Formula  Symmetry  System  Method  Remark  Energy of formation [eV]
Al₄SbAs₃  P4̄2m, #111  neutral Al vacancy defect, under +1.5% of biaxial strain in the (001) plane, 64-atom cell, from the pure elements  PET-OMat-S (machine-learned potential)  -  3.06
NbWMo₂Se₈  Pmm2, #25  neutral Mo vacancy defect (site 2 of 2), 24-atom cell, from the pure elements  LAK  doubtful: it includes the strain energy of another functional's geometry  5.49
CoCuAl₂  P4/mmm, #123  neutral Al-on-Cu antisite, 32-atom cell, from the pure elements  DFT (PBEsol)  -  0.93
Mo₄S₅Se₃  P3m1, #156  neutral Mo-on-Se antisite (site 3 of 3), 36-atom cell, from the pure elements  rev-vdW-DF2  -  4.54
InGaZnO₄  R3m, #160  neutral Ga-on-Zn antisite, 28-atom cell, from the pure elements  DFT (r2SCAN)  -  0.06
Li₂Pd₄ZnSn  R3̄m, #166  neutral Pd-on-Zn antisite, 32-atom cell, from the pure elements  DFT (PBEsol)  -  1.17
Sr₃P₄  P1, #1  neutral Sr vacancy defect (site 2 of 2), 28-atom cell, P-rich  DFT (PBEsol)  -  2.00
Ir₄SiGe₃  R3, #146  neutral Ir-on-Ge antisite, 32-atom cell, from the pure elements  DFT (r2SCAN)  -  1.24
TaWS₃Se  P3m1, #156  neutral W-on-Ta antisite, 24-atom cell, from the pure elements  MACE-MPA-0 (machine-learned potential)  doubtful: it includes the strain energy of another functional's geometry  0.53
Al3GaP4  Cm  neutral Al vacancy (site 1 of 3), 32-atom cell, from the pure elements  PBE+D3  doubtful: it includes the strain energy of another functional's geometry  4.72
GeSi₂N₄  Imma, #74  neutral Ge-on-Si antisite (4-fold site), 28-atom cell, from the pure elements  DFT (PBEsol)  -  2.00
CaMg2I6  -  neutral Mg vacancy in a sheet, 27-atom cell, from the pure elements  DFT (PBE)  doubtful: it includes the strain energy of another functional's geometry  4.86
NbSiC₂  P6₃mc, #186  neutral C-on-Si antisite, 32-atom cell, from the pure elements  vdW-DF-C09  doubtful: it includes the strain energy of another functional's geometry  3.65
NaBiF₆  Fm3̄m, #225  neutral Na vacancy defect, 32-atom cell, from the pure elements  vdW-DF  doubtful: it includes the strain energy of another functional's geometry  7.50
GaBP2  R3m  neutral Ga-on-B antisite, 28-atom cell, from the pure elements  SevenNet-l3i5+D3(BJ) (machine-learned potential)  -  -1.06
Mo4S7Se  P3m1  neutral S-on-Se antisite, 48-atom cell, from the pure elements  PBE+D3(BJ)  -  -0.59